Simulation summary

According to B2GP-PLYP-D3(BJ)//ωB97X-D3(BJ), the gas-phase dissociative ionization e⁻ + Si(NH2)(NMe2)3 → Si(NH2)(NMe2)2⁺ + NMe2 + 2 e⁻ (remark: not checked against measurements) has a 0 K thermochemical limit for the reaction of 9.14 eV.

At the PBE0-D3(BJ) level, the gas-phase reaction SiH3(OPh) → SiH2 + phenol (remark: not checked against measurements) shows a ΔrH(298 K) of 311.6 kJ/mol and a ΔrS(298 K, 1 bar) of 157 J/(mol K).

According to r2SCAN+rVV10, the reaction SiMe3* → SiMe2* + Me* (further dissociation; following SiMe3(NMe2) → SiMe3* + NMe2*; the grafted Si is bonded to three Co of the surface) on Co(0001) clean surface (0.84 nm² cell) (remark: not checked against measurements) has an activation energy of 0.45 eV and an energy barrier of the reverse step of 0.19 eV.

At the hybrid DFT (HSE06) level, a hafnium atom occupying a silicon lattice site in alpha-silicon nitride (on the 6c site with 4 N neighbours at a mean 1.74 Å) shows a minimum Hf–N interatomic distance in charge state -3 of 2.05 Å, an off-center distance of the Hf dopant, charge state -3 of 0.33 Å, a minimum Hf–N interatomic distance in charge state -4 of 2.09 Å and an off-center distance of the Hf dopant, charge state -4 of 0.55 Å.

At the DFT (PBEsol) level, P_Ni at the Σ5 (210)[001] STGB of CsCl-type NiAl (one solute atom per 0.73 nm²) (remark: not checked against measurements) shows an impurity segregation energy at the most favourable site with respect to a substitutional lattice site in bulk NiAl (negative = exothermic) of -1.38 eV.

At the r2SCAN+rVV10 level, a wurtzite AlN(0001) capacitor with shorted RuAl(110) electrodes (8 cation planes thick, CsCl-type RuAl strained to fit the film, abrupt single-domain model) (remark: not checked against measurements; the electrode is strained by up to 6.2%; an electrode reconstructed) shows a normal component of the electric field within the film (negative if directed against the polarisation) of 2.0 MV/cm.

At the LAK on r2SCAN geometries level, an O atom (bonded to 2 Ga and 1 Zn; 3.08 Å from the defect) at an O vacancy holding two H (charge +2; as one H on metal and a hydroxyl; the missing O was bonded to 1 Ga and 3 Zn; nearest metals Ga at 1.8 Å, Zn at 2.1 Å, Zn at 2.3 Å, Zn at 2.8 Å and Zn at 3.3 Å) in amorphous In-Ga-Zn oxide (In:Ga:Zn = 1:3:6) (remark: such values missed their lab check; a learned potential made the glass; the structure isn't a minimum in HSE06) shows a ¹⁷O quadrupolar coupling constant C_Q of 5.03 MHz.

At the ωB97M-V//ωB97X-D3(BJ) level, vapor-phase AlH(OH) splitting into neutral AlH and OH fragments (remark: not checked against measurements) shows a BDE(0 K) of 3.87 eV.

According to DFT (PBEsol), monolayer GeS in the SnS structure (relaxed from a polar start) (remark: not checked against measurements) has a calculated E<sub>g</sub> of 1.25 eV.

According to ωB97M-V without VV10//ωB97X-D3(BJ), gaseous Zn(NH2)2 (name: diamidozinc) has a dipole moment μ of 1.07 D.

According to DFT (r2SCAN), an yttrium atom occupying a hafnium lattice site in m-hafnium oxide has a Bader charge on Y for defect charge state q = +1 of 2.23 e and a Bader charge on Y for defect charge state q = -1 of 2.23 e.

According to r2SCAN+rVV10, the reaction Si-O + H2O → Si-OH + H-O of one molecule with one Si-O bond in BSG oxide with a 4:15 B-to-Si atomic ratio (simulation cell Si<sub>30</sub>B<sub>8</sub>O<sub>72</sub>) (at one 1.62 Å bond picked for a low transition state, with the attacked Si bonded to 4 O, and the leaving O to 2 Si at an angle of 149° to the bond, with the molecule beside it, before it reacts) (remark: the glass is a bond-switching model) has a Bader charge on Si at the site of attack of 3.26 e, a q<sub>Bader</sub>(leaving O) of -1.63 e, a Bader charge q of the O from the incoming molecule of -1.26 e and a partial charge (Bader) on the transferred H of 0.63 e.